Calculations on rutile TaO2 (pressure: 6 GPa) with GGA-PBEsol yield a DOS within ~0.2 eV of E_F of 0.384 states/eV per atom.